Simulation summary

ordered In0.5Ga0.5S0.5Te0.5 (space group Pm), neutral In vacancy (next to 1 In and 3 Te), supercell of 32 atoms; GAM; theoretical electronic gap between occupied and empty levels 0.000 eV
In3Se (space group R-3m); r2SCAN; density of states N(E) averaged over approximately EF ± 0.2 eV 0.360 states/eV per atom; average Fermi velocity 8.955 10⁵ m/s
LaHfNbN3 (space group P2_1/m), neutral Hf-on-Nb antisite defect, supercell of 24 atoms; HSE06; density of states N(E) averaged over approximately EF ± 0.4 eV 0.229 states/eV per atom
TaTi5O12 (space group C2/m), S on the O site (site 2 of 5), 1 of 24 replaced; r2SCAN+D3(BJ); density of states N(E) averaged over approximately EF ± 0.4 eV 0.476 states/eV per atom
Mo3S3I (space group R-3), neutral I vacancy, supercell of 28 atoms; HSE06; density of states N(E) averaged over approximately EF ± 0.4 eV 0.436 states/eV per atom
ScSbO4 (space group P21/c), (001) surface, 10.5 Å film; HSE06; theoretical band gap 3.87 eV
Ca2Zn3In (space group Cm); r2SCAN+SOC; density of states N(E) averaged over approximately EF ± 0.4 eV 0.441 states/eV per atom
Hg4Zn3Te7 (space group Cm), neutral Te vacancy (site 2 of 7), 42 atoms per supercell, pure elements as reference; WC (remark: doubtful: it includes the strain energy of another functional's geometry); formation enthalpy 1.99 eV